Computed values

[r²SCAN+rVV10 with HSE06 band edges] tetragonal W2B(211)/monoclinic NdS2(100) interface (remark: this method failed a lab check: a barrier's change between two metals on one substrate; 4f levels left out): n-SBH = -0.35 eV, p-SBH = 1.37 eV
[r²SCAN+rVV10 with HSE06 band edges] I4/mmm ZrH2(112) on I-42m Zr3GeO8(001) (remark: this method failed a lab check: a barrier's change between two metals on one substrate): n-SBH = 1.59 eV, p-SBH = 4.13 eV